First-principles data

With HISS, we obtain for N on O's site near the interface of amorphous Al2O3 on amorphous InGa3Zn2O8 (6.3 Å into the amorphous InGa3Zn2O8 from interface 1, at a site bonded to 1 Ga + 2 In + 1 Zn) (remark: one site in one model; the glass itself may hold the carrier; includes a wider rearrangement of the stack; not converged with the cell's size; an unsure charge correction; the same calculation in HSE06 missed its lab check) a thermodynamic transition level ε(+3/-1) relative to the valence band maximum of amorphous InGa$_3$Zn$_2$O$_8$ of 2.96 eV.